Computed values

crystal, symmetry, case, functional, ionisation energy [eV]
Ag2MgSiSe4, I-42m, (001) surface, r²SCAN+rVV10, 5.15